Simulation summary

interstitial hydrogen near the interface between Al₂O₃ and Ge(001) (0.3 Å into the Ge from interface 2, the lower (001) face of Ge against Al2O3, bonded to 1 O at charge +1, bonded to 1 O at charge -1) was studied in r²SCAN (remark: one site in one model; shallow levels aren't counted; the H stays a proton, with its electrons on the stack's own atoms; its depth differs with its charge), where its equilibrium charge state at E_F = E_VBM of Ge equals 1 e and its q at E_F = E_CBM of Ge equals -1 e.
Within HSE, B substituting for the Ge atom at a dangling-bond site (three Ge back bonds) near the GeO₂/Ge(001) interface (in the germanium, 0.8 Å away from interface 1) (remark: one site in one model; shallow levels aren't counted) is found to have an equilibrium charge state at E_F = E_VBM of Ge of 0.00 e and a q at E_F = E_CBM of Ge of -1 e.